Computed values

crystal & space group & case & theory & calculated E_g (direct) [eV] \\
\hline
CdPb3Zn2O6 & Cmm2 & in the CdSn3Zn2O6 lattice & GW (G₀W₀@r2SCAN) & 1.708 \\